DFT results

r2SCAN run on Na8PbO6 [R-3] finished: Vzz at the Pb nucleus = 1.31 ×10²¹ V/m², EFG asymmetry parameter η at the Pb site = 0.00, Vzz at the O nucleus = 7.94 ×10²¹ V/m², EFG asymmetry parameter η at the O site = 0.11, magnitude of the O quadrupole coupling constant = 4.91 MHz, highest-frequency O NQR line = 1.47 MHz
r2SCAN run on FeNi [P63/mmc] finished: Vzz at the Fe nucleus = 1.82 ×10²¹ V/m², EFG asymmetry parameter η at the Fe site = 0.00, Vzz at the Ni nucleus = -1.80 ×10²¹ V/m², EFG asymmetry parameter η at the Ni site = 0.00, magnitude of the Ni quadrupole coupling constant = 7.04 MHz, highest-frequency Ni NQR line = 3.52 MHz